ZrTaSi (Pnma) / Ziman's formula (on r²SCAN's electron-phonon coupling, with PBEsol's spin-orbit correction) / temperature coefficient of the phonon-limited resistivity at 300 K (r2SCAN, with any spin-orbit correction): 0.382 % per K